Task: estimate the r2SCAN+SOC result for a neutral platinum monovacancy (V$_\text{Pt}$) in cubic MgPtCu$_4$ (F$\bar{4}$3m) (24-atom supercell).
Answer: near-Fermi-level density of states (DOS, window half-width ≈ 0.4 eV) 0.356 states/eV per atom

Q: What does BEEF-vdW give for a neutral tungsten monovacancy (V$_\text{W}$) in monoclinic WPt$_2$Ni$_2$ (C2/m) (30-atom supercell)?
A: The near-Fermi-level density of states (DOS, window half-width ≈ 0.4 eV) is 1.106 states/eV per atom.